First-principles data

With ωB97M-V/C-PCM//B3LYP-D4 with no outer waters and a literature proton hydration energy, we obtain for the acid dissociation equilibrium [Mn(H₂O)₆]³⁺ ⇌ [Mn(OH)(H₂O)₅]²⁺ + H⁺ in water (remark: the same calculation in ωB97M-V/SMD missed its lab check) a −log₁₀ Ka (T = 25 °C) of -22.7.
Calculations on the ionization equilibrium [WO₃(H₃SiO₄)]⁻ ⇌ H⁺ + [WO₃(H₂SiO₄)]²⁻ in water (ligand, in any protonation state: silicate) with LC-ωPBE-D3(BJ)/SMD//B3LYP-D4 with no outer waters and a literature proton hydration energy (remark: the same calculation in ωB97M-V/SMD missed its lab check; the method's mean absolute error on like measurements is 4.1 log units) yield a −log₁₀ Ka (T = 25 °C) of 15.6.
With PBE0-D3(BJ)/SMD//B3LYP-D4 with 12 explicit outer waters, we obtain for the aqueous-phase deprotonation [Zn(C₃H₄N₂)(H₂O)₅]²⁺ → [Zn(C₃H₄N₂)(OH)(H₂O)₃]⁺ + H⁺ + H₂O (ligand, in any protonation state: imidazole) (remark: the same calculation in ωB97M-V/SMD missed its lab check; the method's mean absolute error on like measurements is 2.2 log units) a −log₁₀ Ka (T = 25 °C) of 4.1.
Calculations on the reaction [Ta(C₃H₂O₄)(OH)₃(H₂O)](aq) ⇌ [TaO(C₃H₂O₄)(OH)₂(H₂O)]⁻(aq) + H⁺(aq) (ligand, in any protonation state: malonate) with ωB97M-V/SMD//B3LYP-D4 with no outer waters and a literature proton hydration energy (remark: this method missed its lab check; the method's mean absolute error on like measurements is 4.1 log units) yield a −log₁₀ Ka (T = 25 °C) of 0.9 and a ΔrG⦵(25 °C) of 5.2 kJ/mol.
Calculations on the acid dissociation equilibrium [Co(C₂H₃N₃)(H₂O)₅]³⁺ ⇌ [Co(C₂H₃N₃)(OH)(H₂O)₄]²⁺ + H⁺ in water (ligand, in any protonation state: 1,2,4-triazole) with ωB97M-V/C-PCM//B3LYP-D4 with no outer waters and a literature proton hydration energy (remark: the same calculation in ωB97M-V/SMD missed its lab check) yield a −log₁₀ Ka (T = 25 °C) of -12.4.
Calculations on the aqueous equilibrium [SnF(H2O)3]⁺ ⇌ [SnF(OH)(H2O)2] + H⁺ with DLPNO-CCSD(T)/CBS//B3LYP-D4 plus ωB97M-V/SMD solvation with no outer waters and a literature proton hydration energy (remark: the same calculation in ωB97M-V/SMD missed its lab check; the method's mean absolute error on like measurements is 4.4 log units) yield a −log₁₀ Ka (T = 25 °C) of 3.0.
Calculations on the aqueous equilibrium C10H14N2O8²⁻ ⇌ C10H13N2O8³⁻ + H⁺ (ligand, in any protonation state: ethylenediaminetetraacetate) with r2SCAN-D4/SMD//B3LYP-D4 with no outer waters and a literature proton hydration energy (remark: the same calculation in ωB97M-V/SMD missed its lab check; the method's mean absolute error on like measurements is 3.4 log units) yield a −log₁₀ Ka (T = 25 °C) of 13.7.
With r2SCAN-D4/SMD//B3LYP-D4 with no outer waters and a literature proton hydration energy, we obtain for the reaction [HfCl₃(OH)(H₂O)₂](aq) ⇌ [HfCl₃(OH)₂(H₂O)]⁻(aq) + H⁺(aq) (remark: the same calculation in ωB97M-V/SMD missed its lab check; the method's mean absolute error on like measurements is 4.0 log units) a −log₁₀ Ka (T = 25 °C) of 1.0.